DFT results

beta-Ga2O3 (C2/m), Ca(Ga)-Li(i), defect charge +1, S = 1/2, Ga position (6 × O, d_avg = 2.00 Å), ~C1 point symmetry / DFT-HSE06 / net spin magnetization summed over all Ca sites: 0.00 electrons / net spin magnetization summed over all Ga sites: -0.01 electrons / net spin magnetization summed over all Li sites: 0.00 electrons / net spin magnetization summed over all O sites: 1.02 electrons